First-principles data

With DD-PBE0 on HSE06 geometries, we obtain for the vacancy-B pair (v_{Ga}–B_{Ga}) in zincblende gallium arsenide (spin-1/2 center with charge -2, near-Cs symmetry) a net spin on all the As atoms of 0.85 electrons, a net spin on all the B atoms of 0.01 electrons and a net spin on all the Ga atoms of 0.13 electrons.